Simulation summary

Compound & Case & Method & Remark & Result \\
\hline
Si (Fd-3m) with Mn on 3.12% of the Si sites (1.5×10²¹ cm⁻³) & periodic array of neutral dopants, at the undoped r2SCAN lattice, no spin-orbit coupling & r²SCAN & not checked against measurements; its carriers are neither clearly free nor bound & ΔE_CBM (doped minus undoped, host cores aligned) 0.110 eV; spectral weight retained by the conduction band edge 77 %; atom-projected weight of Mn at the conduction band edge EC 19 %; difference in conduction band edge energy between spin channels (minority minus majority) -0.242 eV \\
Zn2SnO4 (P4122) with Ga replacing 12.5% of the Zn atoms, i.e. 3.1×10²¹ Ga atoms per cm³ & neutral dopant in a periodic supercell, site coordinated by 6 O, undoped r2SCAN lattice parameters, site symmetry 2, without SOC & r²SCAN & not checked against measurements; another form is close in energy, and other methods may prefer it & ΔE_CBM (doped minus undoped, host cores aligned) -0.263 eV; spectral weight retained by the conduction band edge 98 %; atom-projected weight of Ga at the conduction band edge EC 5.2 % \\
P-substituted GaN (P63mc, N-site dopant fraction 6.25%, dopant concentration 2.7×10²¹ cm⁻³) & periodic charge-neutral doping, pristine r2SCAN lattice constants, SOC not included & r²SCAN & not checked against measurements & ΔE_CBM (doped minus undoped, host cores aligned) 0.093 eV; spectral weight retained by the conduction band edge 88 %; atom-projected weight of P at the conduction band edge EC 1.1 % \\
GaAs (F-43m) with Sn on 1.56% of the As sites (3.4×10²⁰ cm⁻³) & periodic array of neutral dopants, at the undoped r2SCAN lattice, no spin-orbit coupling & TASK on r2SCAN geometries & not checked against measurements; its carriers are neither clearly free nor bound & ΔE_CBM (doped minus undoped, host cores aligned) 0.033 eV; spectral weight retained by the conduction band edge 96 %; atom-projected weight of Sn at the conduction band edge EC 0.2 % \\
diamond-structure Si (Fd-3m) in which V replaces 1.56% of the atoms (N_V = 7.7×10²⁰ cm⁻³) & periodic charge-neutral doping, pristine r2SCAN lattice constants, SOC not included & HSE06 on r2SCAN geometries & not checked against measurements; its carriers are neither clearly free nor bound & ΔE_CBM (doped minus undoped, host cores aligned) 0.057 eV; spectral weight retained by the conduction band edge 85 %; atom-projected weight of V at the conduction band edge EC 7.7 % \\
Zn2SnO4 (P4122) with W on 12.5% of the Zn sites (3.1×10²¹ cm⁻³) & periodic array of neutral dopants, site beside 6 O, at the undoped r2SCAN lattice, site symmetry 2, no spin-orbit coupling & r²SCAN & not checked against measurements & ΔE_CBM (doped minus undoped, host cores aligned) -0.123 eV; spectral weight retained by the conduction band edge 84 %; atom-projected weight of W at the conduction band edge EC 8.2 %; difference in conduction band edge energy between spin channels (minority minus majority) 0.140 eV \\
In-doped diamond (Fd-3m) with [In] = 5.5×10²¹ cm⁻³ (3.12 at.% on C sites) & periodic charge-neutral doping, pristine r2SCAN lattice constants, SOC not included & r²SCAN & not checked against measurements; its carriers are neither clearly free nor bound & ΔE_CBM (doped minus undoped, host cores aligned) 0.183 eV; spectral weight retained by the conduction band edge 75 %; atom-projected weight of In at the conduction band edge EC 6.0 % \\